First-principles data

When Pd6SnSb2 in P-62m is calculated with r2SCAN (remark: metallic, and in good metals electrons carry most of the heat), the Pugh ratio (K/G) is 3.84, the v_l is 4.20 km/s, the shear wave velocity is 1.85 km/s, the average acoustic velocity is 2.08 km/s, the Θ_D is 240 K and the minimum lattice thermal conductivity is 0.66 W/m·K.